At the HSE06 ΔSCF on r2SCAN geometries level, a vacancy of O next to a vacancy of O in Si2N2O (space group Cmc21) (charge 0, atom: Si with 3 N at 1.75 to 1.76 Å, 1.4 Å from the defect) (remark: such values missed their lab check; the frozen core may make Si's shifts 10 to 20% too large) shows a Si 2p core-level shift relative to the perfect crystal of -0.48 eV. According to PBEsol ΔSCF on HSE06 geometries, a Si atom (bonded to 4 O at 1.61 to 1.65 Å; 4.7 Å from the defect's centre; 4.1 Å into the amorphous SiO2 from the interface) at a Si dangling bond (backed by three O) (charge 0; spin moment 1 μB; 3.5 Å into the amorphous SiO2 from the interface) in a stack of SiO2 on Si(110) (model 2) (remark: atoms' shifts narrowly missed their lab check; one small model of the interface; the mean of any spin-split line; the frozen core made Si's shifts 12% too large in test molecules; includes this model's interface dipole) has a Si 2p XPS chemical shift from the mean binding energy inside the defect-free silicon of 3.91 eV.